Calculated properties

Formula  Space group  Method  Result
In2Pt2LaB  No. 123  PET-OMat-S (machine-learned potential)  shear modulus (VRH average) 36.96 GPa; Hill-averaged Young's modulus 99.43 GPa; c11 187.8 GPa; c12 79.61 GPa; c13 68.66 GPa; c33 158.7 GPa
TiTaWCu  F-43m  PET-MAD-S 1.6 (machine-learned potential)  shear modulus (VRH average) 54.29 GPa; Hill-averaged Young's modulus 147.2 GPa; c11 218.8 GPa; c12 146.2 GPa; c44 71.15 GPa; Poisson's ratio (Hill) 0.356
RhPt5  C2/m  SevenNet-0 (machine-learned potential)  shear modulus (VRH average) 51.87 GPa; Hill-averaged Young's modulus 145.5 GPa; Poisson's ratio (Hill) 0.402; longitudinal wave velocity of the polycrystalline aggregate 4.055 km/s; vt (polycrystal) 1.639 km/s; Debye temperature (elastic) 221.8 K
AuSr2  No. 225  PET-OMAD-S (machine-learned potential)  shear modulus (VRH average) 6.96 GPa; Hill-averaged Young's modulus 19.18 GPa; c11 54.56 GPa; c12 12.18 GPa; c44 2.54 GPa; Poisson's ratio (Hill) 0.379